First-principles data

VSr2PO7 [Cm] by DFT-r2SCAN => calculated largest energy gap near the Fermi level 3.695 eV, calculated energy gap between occupied and unoccupied states 3.695 eV
(100)-oriented AuYMg2 surface [Cmcm], 10.9 Å thick layer by DFT-PBEsol => density of states N(E) averaged over approximately E_F ± 0.2 eV 0.701 states/eV per atom